Simulation summary

Task: estimate the PBE0-D3(BJ) result for gaseous [B(NCO)3]2.
Answer: shortest B-N distance (centre to ligand) 1.418 Å, longest B-N distance (centre to ligand) 1.429 Å, intrinsic atomic orbital charge on the central B 0.55 e, Bader charge on the central B 2.33 e and distance between the two central atoms 6.014 Å

Q: What does r2SCAN meta-GGA give for interstitial B in TiN (space group Fm-3m) (most stable site, B next to 3 N and 1 Ti)?
A: The shortest B-N distance is 1.52 Å, the shortest B-Ti distance is 1.96 Å and the distance of B from the nearest ideal Ti site is 1.46 Å.